r2SCAN meta-GGA predicts that orthorhombic La2Ru3Ga9 (#63) has a field gradient Vzz (La) of -3.22 ×10²¹ V/m², a field gradient's asymmetry (La) of 0.49, a quadrupole coupling size (La) of 16.1 MHz and a highest NQR line (La) of 3.36 MHz.

r2SCAN meta-GGA gives orthorhombic BaRh2In3 (#63) an electrons per atom (filled shells, In 5p) of 2.2 and a band centre from the Fermi level (filled shells, In 5p) of -2.81 eV.

r2SCAN meta-GGA predicts that tetragonal Fr2HgF4 (#139) has a gap slope with pressure of -86.6 meV/GPa, a calculated gap slope with log volume of 2.76 eV, a calculated least direct gap slope with log volume of -0.34 eV and a hydrostatic bulk modulus of 31.8 GPa.

r2SCAN+U predicts that tetragonal TiGeVO6 (#102) has a hole mass (in the ab plane) of 13 m_e and a hole mass (along c) of 3.6 m_e.

r2SCAN shifted to the HSE06 gap gives Li2V2O5F2 (Cc) a refractive index at 589 nm (at 59° from a) of 2.11, a refractive index at 589 nm (along b) of 2.19 and a refractive index at 589 nm (at 27° from c) of 2.35.

r2SCAN meta-GGA gives orthorhombic La3NiSn7 (#38) a mean Bader charge (La) of 1.37 e, a mean Bader charge (Ni) of -0.58 e and a mean Bader charge (Sn) of -0.51 e.

r2SCAN+rVV10 gives monoclinic Ba2OAtF (#12) a mean electron effective mass of 0.38 electron masses.

r2SCAN + spin-orbit coupling predicts that orthorhombic CsPbF5 (#74) has a r2SCAN gap with the coupling of 3.76 eV.

r2SCAN meta-GGA predicts that hexagonal Ti6CuGa2 (#189) has an electrons per atom (filled shells, Ti 3d) of 2.9, a band centre from the Fermi level (filled shells, Ti 3d) of -1.21 eV, an electrons per atom (filled shells, Cu 3d) of 9.6, a band centre from the Fermi level (filled shells, Cu 3d) of -4.02 eV, an electrons per atom (filled shells, Ga 4s) of 1.2 and a band centre from the Fermi level (filled shells, Ga 4s) of -6.56 eV.

r2SCAN meta-GGA gives Ba2Rh12Si7 (P-6) a width of hyperbolic range of 0.00 eV and a mean interband ε2 from 800 to 2500 nm of 41.

r2SCAN meta-GGA predicts that Mn3Ni9Ga4 (P4/mmm) has a resistivity times mean free path along worst axis of 12.8 ×10⁻¹⁶ Ω m² and a spin polarisation of current of 80 %.

r2SCAN meta-GGA gives NaLiSeO4 (I-4) a mean Bader charge (Na) of 0.90 e, a mean Bader charge (Li) of 0.91 e, a mean Bader charge (Se) of 2.96 e and a mean Bader charge (O) of -1.19 e.

r2SCAN meta-GGA gives ScCu12 (I4/mmm) an elastic constant (C11) of 243 GPa, an elastic constant (C12) of 91.1 GPa, an elastic constant (C13) of 104 GPa, an elastic constant (C33) of 222 GPa, an elastic constant (C44) of 45.0 GPa and an elastic constant (C66) of 34.9 GPa.

r2SCAN meta-GGA gives YScN2 (R-3m) an electron density of states mass of 0.69 m_e, an effective density of conduction states at 300 K of 1.4e+19 per cm³, a distance to the next conduction band of 4.41 eV, a hole mass of 0.52 m_e, a hole density of states mass of 0.65 m_e and an effective density of valence states at 300 K of 1.3e+19 per cm³.

r2SCAN+U predicts that double perovskite La2NiPtO6 has a quadrupole coupling size (Ni) of 2.52 MHz and a highest NQR line (Ni) of 1.31 MHz.

r2SCAN meta-GGA predicts that Cs2NaAg3F12 (R-3) has a field gradient Vzz (Cs) of 2.36 ×10²¹ V/m², a field gradient's asymmetry (Cs) of 0.00, a quadrupole coupling size (Cs) of 0.196 MHz, a highest NQR line (Cs) of 0.042 MHz, a field gradient Vzz (Na) of -0.54 ×10²¹ V/m² and a field gradient's asymmetry (Na) of 0.00.

r2SCAN meta-GGA predicts that Ca2RhAg (P4/mmm) has a field gradient Vzz (Ag) of -0.21 ×10²¹ V/m² and a field gradient's asymmetry (Ag) of 0.00.

r2SCAN+U gives monoclinic Pb2VOF6 (#15) an electron density of states mass of 5.5 m_e, an effective density of conduction states at 300 K of 3.3e+20 per cm³, a distance to the next conduction band of its spin of 0.00 eV, a distance to the conduction bottom of the other spin of 0.73 eV, a hole mass of 19 m_e and a hole density of states mass of 7.8 m_e.

r2SCAN meta-GGA predicts that rhombohedral BaAg4In2Al (#166) (remark: metallic, and in good metals electrons carry most of the heat) has a bulk over shear modulus of 3.67, a longitudinal sound speed of 3.18 km/s, a transverse sound speed of 1.42 km/s, a mean sound speed of 1.61 km/s, a Debye temperature of 167 K and a minimum lattice thermal conductivity of 0.41 W/(m K).

r2SCAN meta-GGA gives monoclinic MgPt3Si2 (#12) a states at the Fermi level per eV per atom of its element (Pt 5d) of 0.21 and a states at the Fermi level per eV per atom of its element (Si 3p) of 0.33.

r2SCAN meta-GGA predicts that tetragonal Na5NiO2S (#123) has an electron mass (along c) of 38 m_e.

r2SCAN meta-GGA gives tetragonal Ca5Au2Ga (#140) a mean interband ε2 from 800 to 2500 nm of 35.

r2SCAN meta-GGA predicts that monoclinic CaSnGe2O6 (#15) has a field gradient Vzz (Ca) of -4.93 ×10²¹ V/m², a field gradient's asymmetry (Ca) of 0.01, a quadrupole coupling size (Ca) of 4.87 MHz, a highest NQR line (Ca) of 1.04 MHz, a field gradient Vzz (Sn) of -25.2 ×10²¹ V/m² and a field gradient's asymmetry (Sn) of 0.14.

r2SCAN meta-GGA predicts that rhombohedral Np2MnIr3 (#166) has a formation energy of -0.73 eV per atom.

r2SCAN meta-GGA gives orthorhombic YZnIn (#44) a reflectance (450 nm) of 45 %, a reflectance (550 nm) of 49 %, a reflectance (633 nm) of 51 % and a reflectance (650 nm) of 52 %.

r2SCAN meta-GGA gives orthorhombic HfZrCo (#46) a calculated band gap with spin-orbit coupling of 0.00 eV.

r2SCAN meta-GGA gives Y3Rh2 (I4/mcm) a nearest neighbours (Y–Rh) of 2.73 Å.

r2SCAN+U gives trigonal NaCaUCl6 (#163) a distance to the next valence band of its spin of 0.00 eV.

r2SCAN meta-GGA gives monoclinic Hf5Zr2N2 (#12) a bulk modulus of 142 GPa.

r2SCAN meta-GGA gives V2WRu9 (R3m) a states at the Fermi level of 1.06 per eV per atom.

r2SCAN+rVV10 predicts that monoclinic BaLa5Bi6 (#12) has a bulk modulus of 48 GPa.

r2SCAN+rVV10 gives triclinic C2H10Ga2Ge4N2O12 (#2) an elastic constant (C45) of -1.8 GPa, an elastic constant (C46) of -10.1 GPa and an elastic constant (C56) of 0.3 GPa.